| Compound | Symmetry | Method | Lowest optical phonon frequency at Γ (imaginary shown as negative) [1/cm] |
|---|---|---|---|
| Sr$_{3}$In$_{3}$Ge$_{2}$NbO$_{14}$ | P321 | MACE-MPA-0 (machine-learned potential) | -59.66 |